First-principles data

1. decomposition of SiFI* into SiI* and F* over Si/Ti-terminated TiSi2(131) in the C54 phase (lattice constants ordered a < b < c): optB88-vdW//rev-vdW-DF2 (remark: not checked against measurements) ΔrE for separately adsorbed species -0.64 eV
2. the reaction Ir(C2H4)2(Cp)* → Ir(C2H4)2* + (Cp)* on Ir(211): r2SCAN+rVV10//rev-vdW-DF2 (remark: this method puts whole depositions too far uphill; an adsorbate's ring lies on the surface, and has nearly left its metal) ΔrE for separately adsorbed species -0.85 eV
3. dissociation of adsorbed SiH3Cl into adsorbed SiH3 and adsorbed Cl on the Si-terminated (111) surface of CoSi2 precovered with 3.4 ethylcyclopentadienyl (EtCp) per nm², 1.49 nm² cell: optB88-vdW//rev-vdW-DF2 (remark: not checked against measurements; the layer rearranges into a lower form than its reference; the surface itself rearranges; the layer has a lower arrangement that the search missed) ΔrE for separately adsorbed species -0.41 eV
4. Ge(001) 2×1 surface without co-adsorbates, reaction SiH2CH3* → SiH(CH3)* + H* (decomposition of an adsorbed fragment; the group's H moves to a surface Ge atom that is bonded to its site, and its Si atom bonds to a surface Ge atom that is bonded to its site) at neighbouring atoms of two dimers in one row (Ge-SiH2CH3 and Ge-H), 2.56 nm² cell: rev-vdW-DF2//r2SCAN+rVV10 (remark: not checked against measurements; a state with two lone dangling bonds may have a lower, spin-polarized form; the reference surface relaxed to a lower form) reaction energy ΔE 0.47 eV
5. elementary step CH3CH2CH3* + * → CH3CHCH3* + H* on Ni2Al3(10-11) with Al termination: rev-vdW-DF2 (remark: not checked against measurements) ΔrE for separately adsorbed species -0.41 eV
6. chlorine loss from adsorbed SiHCl3 (SiHCl3* → SiHCl2* + Cl*) on the Ni/Si-terminated NiSi(010) slab with bulk axes b < a < c: r2SCAN+rVV10//rev-vdW-DF2 (remark: not checked against measurements) ΔrE for separately adsorbed species -0.68 eV
7. SiC(CH3)(NCH3)2* → Me-amd* + Si* on the Co(0001) surface, Me-amd: N,N'-dimethylacetamidinate: RPBE//rev-vdW-DF2 (remark: not checked against measurements) ΔrE for separately adsorbed species -1.13 eV
8. the reaction Ru(dmbd)* → Ru(CH3C(CH)C(CH2)CH3)* + H* on Al/Ru-terminated RuAl(110), dmbd: 2,3-dimethylbutadiene: RPBE//rev-vdW-DF2 (remark: this method puts whole depositions too far uphill) ΔrE for separately adsorbed species 0.40 eV